Calculated properties

HSE06+D3(BJ) run on interstitial H near the interface of amorphous Al2O3 on SnO(001), depth 0.0 Å in SnO from interface 1, O-bonded (1) at charge +1, Sn-bonded (1) at charge -1 (remark: one site in one model; one charge is only metastable; its depth differs with its charge; this method missed its lab check) finished: (+1/-1) charge transition level above the VBM of SnO = 1.25 eV, EC − Et (+1/-1, SnO) = -1.01 eV, ε(+1/-1) − E_VBM, a-Al2O3 = 4.24 eV, separation between the amorphous Al2O3 conduction-band edge and the +1/-1 trap level, EC − Et = 1.20 eV
DD-PBE0 on HSE06 geometries run on 3C-SiC, Pt replacing Si (Pt(Si)), 3C polytype, charge 0, spin 1, about Cs symmetry, nucleus: Si with 4 C at 1.84 to 1.88 Å, 3.13 Å from the atom with the most spin (remark: the ground state is unsure) finished: local spin population from Voronoi analysis = 0.026 electrons
harmonic transition-state theory on rev-vdW-DF2 run on the reaction WH2Cp2* + O* → WH2(Cp)* + cyclo[CH(O)CHCHCHCH]* on W(110) (remark: this method missed its lab check on barriers; an adsorbate's ring lies on the surface, and has nearly left its metal; the saddle is only one stage's, and another may be higher; a lower path, on which other bonds change too, may exist; DFT didn't follow the whole path) finished: log10 of the forward rate constant in s⁻¹ at 200 °C, per site at unit coverages = -11.7, log10 of the forward rate constant in s⁻¹ at 300 °C, per site at unit coverages = -7.5, log10 of the forward rate constant in s⁻¹ at 400 °C, per site at unit coverages = -4.6
DFT (PBEsol) run on Mg+Hf co-substituted Al0.75Sc0.25N in the zinc blende structure (cation site fractions: Mg 4.17%, Hf 4.17%), cell and ions relaxed to zero stress, single Al32Sc12Hf2Mg2N48 SQS cell (remark: not checked against measurements) finished: total energy relative to the wurtzite structure = 108.8 meV per formula unit
HSE06 on r2SCAN geometries run on amorphous Ga-Zn oxide (Ga:Zn = 5:1), O atom (bonded to 2 Ga and 1 Zn at 1.85 to 2.05 Å), defect-free, quenched sample 6 (remark: such values missed their lab check; a learned potential made the glass) finished: nuclear quadrupole coupling constant C_Q of ¹⁷O = 5.23 MHz
r2SCAN+rVV10//rev-vdW-DF2 run on the reaction Al(EtCp)Cl* → AlCl* + (EtCp)* on Al/Ru-terminated RuAl(110) (remark: the same calculation in rev-vdW-DF2 missed its lab check; an adsorbate's ring lies on the surface, and has nearly left its metal; the slab's lower magnetic state isn't used) finished: ETS − EIS, with the adsorbed reactant as initial state = 0.11 eV
harmonic transition-state theory on r2SCAN+rVV10//rev-vdW-DF2 run on reaction Al(CH3)2Cl* → Al(CH3)Cl* + CH3* on Al-terminated γ-TiAl(110) precovered with 17.5 F per nm², slab area 1.37 × 10⁻¹⁴ cm² per cell (remark: the same calculation in rev-vdW-DF2 missed its lab check on clean surfaces' barriers; the surface itself rearranges; the layer has a lower arrangement that the search missed; the barrier may be too high, as the path starts above the reactants' lowest state; the search may have missed a lower arrangement of the layer; may include a further rebuilding of the surface; DFT didn't follow the whole path; the slab's lower magnetic state isn't used; may be too fast, as any rise to the separated fragments isn't counted) finished: log10 of the rate constant of the forward reaction in s⁻¹ at 200 °C = 0.5, log10 of the rate constant of the forward reaction in s⁻¹ at 300 °C = 2.7, log10 of the rate constant of the forward reaction in s⁻¹ at 400 °C = 4.2
r2SCAN+rVV10 run on hexagonal MoTe2, Mn at an interstitial site (Mn(i)) finished: r_min(Mn–Te), charge state q = +1 = 2.74 angstrom, r_min(Mn–Mo), charge state q = 0 = 2.38 angstrom
B2GP-PLYP-D3(BJ)//ωB97X-D3(BJ) run on gas-phase dissociative electron attachment e⁻ + Co(EtCp)F → CoF + EtCp⁻ (remark: not checked against measurements; a ground state's spin is unsure) finished: Eth (thermochemical, 0 K) = 1.96 eV
HSE06 ΔSCF on r2SCAN+rVV10 geometries run on hydroxylated (0001) surface of α-Al2O3 with OH coverages of 5.1 nm⁻² (terminal) and 5.1 nm⁻² (bridging), N atom (in C9H24HfN3; bonded to 2 C and Hf; one of 3 alike) of the adsorbed product of the step O-H* + Hf(NEtMe)4 → O-Hf(NEtMe)3* + HNEtMe, adsorption density 0.73 nm⁻² (remark: not checked against measurements; the product may have lower forms) finished: N 1s BE shift with respect to N attached to 2 C and one Hf in gas-phase tetrakis(ethylmethylamino)hafnium = -0.32 eV
hybrid DFT (HSE06) run on beta-Ga2O3, Ge-Ca pair (Ge(Ga)–Ca(Ga)), charge +1, spin 1/2, on the Ga site with 4 O at a mean 1.84 Å and the Ga site with 6 O at a mean 2.00 Å, about C1 symmetry, nucleus: Ga with 4 O at 1.81 to 1.91 Å, 1.91 Å from the atom with the most spin finished: ⁶⁹Ga quadrupole coupling constant = 37.4 MHz, asymmetry parameter η = 0.21, local spin population from Voronoi analysis = -0.005 electrons, atomic s spin population ρs (PAW sphere) = -0.004 electrons, spin-up minus spin-down p occupation in the atom's PAW sphere = -0.009 electrons, d-orbital spin population in the atom's PAW sphere = 0.005 electrons
HSE06-D3(BJ)//r2SCAN+rVV10 with a ωB97M-V cluster correction run on Si(100)-(2×1), with one H on each dimer atom, reaction Si-H* + Si(OEt)4 → Si-OEt* + SiH(OEt)3 (ligand's swap with surface hydrogen), 1.18 nm² cell (remark: not checked against measurements; a lower path may exist) finished: barrier height ΔE‡ referenced to the adsorbed reactant state = 1.39 eV, barrier height measured from the separated reactants = 0.72 eV, activation barrier for the reverse reaction, starting from the adsorbed products = 0.87 eV, overall ΔE‡ including the desorption step (greatest rise from any state to any that follows it) = 1.39 eV
optB88-vdW//rev-vdW-DF2 run on adsorbed CH3 on Ru(0001) with preadsorbed CH2CHCHCH2 at 2.0 per nm², slab area 1.02 × 10⁻¹⁴ cm² per cell (remark: the same calculation in rev-vdW-DF2 missed its lab check on clean surfaces) finished: adsorption energy ΔE_ads (exothermic negative) = -2.15 eV, ΔE_ads relative to the clean surface (positive = weaker adsorption) = 0.19 eV
DFT (r2SCAN) run on Sb(0001) surface in R-3m, A7 structure, 19.4 Å slab, relaxed in the 1×1 cell, cut between atomic planes 2.37 Å apart, for the outermost Sb atom finished: outward displacement from the ideal bulk position = 0.02 angstrom, in-plane shift Δr∥ from the bulk lattice site = 0.00 angstrom, Bader effective charge Q = -0.02 e, nearest-neighbor Sb-Sb distance = 2.923 angstrom
r2SCAN-D4/SMD//B3LYP-D4 run on neutral In–As bond hydrolysis in In(OH)2(H2O)–AsH2 (InAs cluster model) in water, hydrolytic cleavage in neat water with 6 additional explicit waters (remark: this method missed its lab check; the metal has fewer neighbors than in many solids, so may react far more easily than its film; the metal may hold too few waters; ωB97M-V's barriers on metals are below measured ones) finished: largest free energy barrier at 25 °C measured from the reactants or any preceding minimum = 91.7 kJ mol⁻¹, log10 k (Eyring, per bond, k in s⁻¹, 25 °C, pure water) = -3.3
DFT (PBEsol) run on diffusion of the pair of substitutional Mo and a vacancy on Ni sites in bulk CsCl-type NiAl (remark: not checked against measurements) finished: migration activation energy = 2.61 eV
LAK on r2SCAN geometries run on amorphous Ga-Zn oxide (Ga:Zn = 1:2), O atom (bonded to 3 Ga; 2.76 Å from the defect) at interstitial H (charge +1; as a hydroxyl; nearest metals Ga at 2.4 Å, Zn at 2.5 Å, Zn at 2.6 Å, Zn at 2.8 Å and Ga at 2.9 Å) (remark: such values missed their lab check; a learned potential made the glass; includes a lasting rearrangement of the glass) finished: nuclear quadrupole coupling constant C_Q of ¹⁷O = 5.22 MHz
harmonic transition-state theory on RPBE//rev-vdW-DF2 run on reaction C6H6* → cyclo[CCHCHCHCHCH]* + H* on Ru/Si-terminated CsCl-type RuSi(110) precovered with 14.4 Si per nm², slab area 0.97 × 10⁻¹⁴ cm² per cell (remark: the surface itself rearranges) finished: log10 of the reverse rate constant in s⁻¹ at 300 °C, per site at unit coverages = -0.6
HSE06 on r2SCAN geometries run on amorphous In-Zn-O with In:Zn = 1:1, O atom (bonded to 1 In and 3 Zn; 3.23 Å from the defect) at an O vacancy with one H 4.6 Å away (charge -1; as H on metal; the missing O was bonded to 3 In and 1 Zn; the metals nearest to the vacant site are In at 1.7 Å, In at 2.3 Å, In at 2.5 Å, In at 2.5 Å and Zn at 3.5 Å) (remark: such values missed their lab check; a learned potential made the glass; it may ionize in a larger cell; metals trap two of the electrons, and in HSE06 such forms are almost never as stable as charge +1) finished: nuclear quadrupole coupling constant C_Q of ¹⁷O = 3.30 MHz
r2SCAN+rVV10//rev-vdW-DF2 run on cyclo[C(CH2O)CHCHCHCH]_ads → cyclo[C(CHO)CHCHCHCH]_ads + H_ads at the rhodium (100) surface (remark: not checked against measurements) finished: surface reaction energy ΔE, each adsorbate in its own cell = -0.27 eV
r2SCAN+rVV10 + harmonic transition-state theory on rescaled r2SCAN geometries and vibrations run on Ti2AlC in P63/mmc, Ar migration by the interstitial mechanism, on the way Ar takes a site of Al and pushes that atom out, in the fastest direction, within the (001) plane (remark: not checked against measurements; one hop wasn't confirmed by a DFT saddle, so a barrier may be higher; a lower path may have been missed; most of the impurity would be trapped at vacancies, so a measured diffusivity would be lower) finished: base-10 logarithm of the diffusivity D (m²/s) at 100 °C = -14.8, base-10 logarithm of the diffusivity D (m²/s) at 400 °C = -10.9, base-10 logarithm of the diffusivity D (m²/s) at 800 °C = -9.1, diffusion Ea (local Arrhenius slope, 400 °C) = 0.65 eV, base-10 logarithm of the Arrhenius prefactor for diffusion in m²/s at 400 °C = -6.0
DFT (r2SCAN) run on amorphous In-Zn-O with In:Zn = 2:1, Zn atom (bonded to 4 O at 1.96 to 2.09 Å), quenched structure 6, no defects (remark: such values missed their lab check; a learned potential made the glass; the sign means little, as η is near 1) finished: electric quadrupole interaction constant C_Q(⁶⁷Zn) = -12.7 MHz, electric field gradient asymmetry parameter = 1
DD-r2SCAN run on alpha-quartz GeO2, F-F pair (F(O)–F(O)), lowest formation energy configuration for each q (remark: the pair may not be bound; not checked against measurements) finished: lowest principal value of the defect elastic dipole, q = +2, Fermi energy at the valence-band maximum (expansion positive) = -2.9 eV, P2 (principal elastic dipole components ordered P1 ≤ P2 ≤ P3, positive = expansive), q = +2, EF = E_VBM = -0.7 eV, largest principal value of the elastic dipole tensor in charge state +2 with the Fermi level at the VBM (positive for lattice expansion) = 1.9 eV
DD-r2SCAN run on rutile TiO2 in P42/mnm, F on O's site, net spin 0 μB at charge +1 and 1 μB at charge 0 (remark: depends on the cell's size; the host also self-traps holes; such values missed their lab check) finished: Eem for hole capture at q = 0 (vertical, if radiative) = 2.19 eV